PBE0 run on GdPtSb (space group F-43m) finished: net moment = 2.33 μB per atom
PBEsol run on CoAg2Cu (space group Ama2), +1% uniaxial strain along [010] finished: longest distance from Cu to its first shell of neighbours = 3.031 Å, mean transverse strain = -0.353 %